Calculated properties

| Compound | Symmetry | System | Functional | Remark | Pair interaction energy E_int (negative values indicate attraction) [eV] |
|---|---|---|---|---|---|
| Ca4Al5NiO13 | P-42c, No. 112 | middle pair | r²SCAN | doubtful: the cell, or its vacuum, may be too small for this result | 0.016 |